| formula | symmetry | functional | remark | result |
|---|---|---|---|---|
| trigonal O6SnWZn | P-31c, No. 163 | hybrid DFT (HSE06) | - | computed least direct gap 4.01 eV; computed band gap with spin-orbit coupling 3.86 eV; computed least direct gap with spin-orbit coupling 3.99 eV |
| tetragonal AgBr4CoTl | I-4, No. 82 | r²SCAN+U+rVV10 | - | computed least direct gap 2.43 eV; computed band gap with spin-orbit coupling 2.30 eV |
| monoclinic BaCs2Se4Th | P2/m, No. 10 | r²SCAN+rVV10 | - | computed least direct gap 2.18 eV; computed band gap with spin-orbit coupling 2.11 eV |
| CoSnF6 | R-3 | GW (G0W0@r²SCAN) | - | computed least direct gap 5.52 eV; computed band gap with spin-orbit coupling 5.50 eV; quasiparticle weight at valence top 0.74; quasiparticle weight at conduction bottom 0.82 |
| monoclinic ErPrS3 | P21/m, No. 11 | hybrid DFT (HSE06) | 4f levels left out | computed least direct gap 1.40 eV |
| rhombohedral Br6InPb2Tl | R3, No. 146 | hybrid DFT (HSE06) | - | computed least direct gap 3.49 eV; computed band gap with spin-orbit coupling 2.27 eV; computed least direct gap with spin-orbit coupling 2.47 eV |
| rhombohedral B7FO13Zn3 | R3c, No. 161 | hybrid DFT (HSE06) | - | computed least direct gap 6.37 eV; computed band gap with spin-orbit coupling 6.37 eV |
| orthorhombic AsCrO4 | Pnma, No. 62 | hybrid DFT (HSE06) | - | computed least direct gap 3.94 eV |